Within r²SCAN+rVV10, YGdRb2Te4 [P-3m1] is found to have a magnetic moment of 0.0 μB per atom.
Within r²SCAN, Pd2Sr3RaO4F4 [P4mm] is found to have a magnetic moment of 0.0 μB per atom.
Within r²SCAN, Ti5Te [P-62m] is found to have a magnetic moment of 0.0 μB per atom.
RuUSb [P-62m] was studied in r²SCAN, where its magnetic moment equals 0.8 μB per atom.